Computed values

With r2SCAN molecular dynamics, we obtain for one impact of a neutral 25 eV He atom on pristine W(100) (incident at 90° to the surface plane, undeflected path 1.63 and 1.06 Å from W atoms at the top and 1.5 Å below it, respectively, target temperature 0 K, depth increasing inward from the highest host atom) (remark: one trajectory, not a mean) a slab kinetic energy at 12.2 fs of 0.05 eV, a slab kinetic energy at 14.7 fs of 0.34 eV, a slab kinetic energy at 26.1 fs of 1.35 eV, a slab kinetic energy at 56.6 fs of 4.12 eV, a slab kinetic energy at 114 fs of 4.64 eV and a slab kinetic energy at 215 fs of 6.16 eV.

Calculations on one impact of a neutral 25 eV Ar atom on Si(100)-(2×1), with one Br on each dimer atom (incident along the normal, aimed at a point 0.1 Å from the middle of the widest gap between the top atoms, on a line that passes 1.90 Å from Si 1.2 Å below the top and 0.15 Å from Si 2.5 Å below the top, slab at 0 K, depths below the host's highest atom, negative above it) with r2SCAN molecular dynamics (remark: one trajectory, not a mean) yield a slab kinetic energy at 1.2 fs of 0.00 eV, a slab kinetic energy at 7.1 fs of 0.00 eV, a slab kinetic energy at 13 fs of 0.00 eV, a slab kinetic energy at 19 fs of 0.01 eV, a slab kinetic energy at 25.1 fs of 0.06 eV and a slab kinetic energy at 31.4 fs of 0.19 eV.

With r2SCAN molecular dynamics, we obtain for one impact of a neutral 35 eV Ar atom on rearranged NH2/NH-functionalized a-Si3N4 surface (normal incidence, aimed 0.1 Å from the highest Si atom, on a line passing 0.60 Å from H 0.7 Å above the top and 0.66 Å from N at the top, slab at 0 K, depth measured below the host's highest atom, negative above it) (remark: the total energy wasn't well conserved; one trajectory, not a mean; a learned potential made the glass) a slab kinetic energy at 1 fs of 0.00 eV, a slab kinetic energy at 6 fs of 0.00 eV, a slab kinetic energy at 11 fs of 0.04 eV, a slab kinetic energy at 16.1 fs of 1.46 eV, a slab kinetic energy at 21.2 fs of 6.27 eV and a slab kinetic energy at 22.6 fs of 8.24 eV.